DFT results

formula	space group	case	functional	remark	electron affinity (EA) [eV]
tetragonal K3OBr	P4/mbm	(101) surface plane, 10.6 Å film	SCAN+rVV10	-	0.90
rhombohedral BeHgS2	R3m	(11-20) surface plane, 3.7 Å film	LDA+SOC	-	4.18
Li2TlAsI6	-	(11-20) film, about 11 Å thick (on the ordered crystal's own axes)	HSE06	-	4.17
trigonal CsKCd2P2	P-3m1	(11-20) surface plane, 6.6 Å film	PBEsol+D3(BJ)	-	3.08
monoclinic ordered W0.2Mo0.8Se2	Cm	nanosheet, 2 layers	optPBE-vdW	doubtful	4.11
KScSe2	R-3m	(11-20) surface, 7.9 Å film	HSE06	-	2.34
barium hexafluoronickelate(IV)	-	slab cut parallel to the (11-20) plane, about 11 Å thick	r2SCAN	-	7.13
orthorhombic PbTi2O5	Pmmn	(100) surface plane, 5.6 Å film	WC	-	2.44